Computed values

Dy2O3 [Ia-3], Mg on Dy's site, on the 8a site with 6 O neighbours at a mean 2.28 Å | hybrid DFT (HSE06) | nearest-neighbour Mg–O distance, charge state -1 2.21 Å | distance of the Mg atom from the lattice site, charge -1 0.02 Å
ordered Hf$_{0.5}$Zr$_{0.5}$O$_2$ [P$\bar{1}$], magnesium at an interstitial site, ordered alloy | DD-RSH-CAM | nearest-neighbour Mg–O distance, charge state +2 1.88 Å | nearest-neighbour Mg–O distance, charge state +1 1.90 Å | nearest-neighbour Mg–O distance, charge state 0 1.91 Å
wurtzite BeO, magnesium at an interstitial site | hybrid DFT (HSE06) | nearest-neighbour Mg–O distance, charge state +2 1.86 Å
monoclinic ZrO2 [P21/c], Mg on Zr's site | hybrid DFT (HSE06) (remark: this charge state isn't settled) | nearest-neighbour Mg–O distance, charge state -2 2.04 Å | distance of the Mg atom from the lattice site, charge -2 0.09 Å
alpha-Al$_2$O$_3$ [R$\bar{3}$c], magnesium atom occupying an aluminum lattice site | DD-RSH-CAM | nearest-neighbour Mg–O distance, charge state +3 1.81 Å | distance of the Mg atom from the lattice site, charge +3 0.62 Å | nearest-neighbour Mg–O distance, charge state +1 1.86 Å | distance of the Mg atom from the lattice site, charge +1 0.24 Å | nearest-neighbour Mg–O distance, charge state 0 1.89 Å | distance of the Mg atom from the lattice site, charge 0 0.17 Å
wurtzite ZnO [P6$_3$mc], magnesium atom occupying a zinc lattice site | DD-RSH-CAM | nearest-neighbour Mg–O distance, charge state +2 1.88 Å | distance of the Mg atom from the lattice site, charge +2 0.49 Å | nearest-neighbour Mg–O distance, charge state 0 1.95 Å | distance of the Mg atom from the lattice site, charge 0 0.01 Å
C-type Y$_2$O$_3$, magnesium at an interstitial site | hybrid DFT (HSE06) | nearest-neighbour Mg–O distance, charge state +2 1.91 Å | nearest-neighbour Mg–O distance, charge state +1 1.89 Å | nearest-neighbour Mg–O distance, charge state 0 1.88 Å